First-principles data

According to HSE06, the $\mathrm{N_{O}}$-$\mathrm{N_{O}}$ associate in m-HfO$_{2}$ (charge state +3, total spin 1/2, O sites with CN = 3 (avg. O–Hf 2.08 Å) and CN = 3 (avg. 2.08 Å), point group ≈ C1) has a total hafnium spin population of 0.10 electrons, a total nitrogen spin population of 0.80 electrons and a total oxygen spin population of 0.11 electrons.